Simulation summary

Task: estimate the RPBE ΔSCF on r2SCAN+rVV10 geometries result for a surface Ru atom (bonded to 9 Ru, and to N of the adsorbate; 1.2 Å below the adsorbate-free surface's top heavy atom) beside intact adsorbed N2 on Ru(0001) slab with an ordered (2×2) overlayer of O adatoms in threefold hcp positions (¼ monolayer) (0.99 nm⁻² coverage).
Answer: core-level Ru 3d5/2 binding energy (from the Fermi level, calibrated to one measured line) 279.78 eV and core-level Ru 3d5/2 binding-energy shift (relative to the substrate's own line) -0.21 eV